crystal & system & functional & remark & barrier height from the adsorbed reactant to the transition state [eV] \\
\hline
reaction Ru(Me-amd)2(CO)2* → Ru(Me-amd)(CO)2* + Me-amd* on Ru(0001) precovered with 12.6 Si per nm² & 1.59 nm² cell, Me-amd: N,N'-dimethylacetamidinate & RPBE//rev-vdW-DF2 & the surface itself rearranges; an adsorbed state may be short-lived; the layer has a lower arrangement that the search missed; the search may have missed a lower arrangement of the layer; the path may rise further; only an estimate, as no saddle converged; the reactant is unbound in this method, so this means little & 0.02 \\
elementary step Mo((CH$_{3}$)$_{3}$CN)2(N(CH$_{3}$)$_{2}$)2(ads) → Mo((CH$_{3}$)$_{3}$CN)(N(CH$_{3}$)$_{2}$)2(ads) + (CH$_{3}$)$_{3}$CN(ads) on CO-precovered Mo(110) (9.1 CO nm⁻²) & surface cell area 1.75 nm² & RPBE//rev-vdW-DF2 & the barrier may be far too high, as the path may not begin at the reactant's lowest pose; the layer rearranges into a higher form than its reference, and a lower one may exist; only an estimate, as no saddle converged; the reactant is unbound in this method, so this means little & 6.21 \\